Computed values

| crystal | symmetry | functional | volume per atom [Å3/atom] |
|---|---|---|---|
| SnSi$_{5}$ (tin silicide) | P3m1 | TPSS | 22.5 |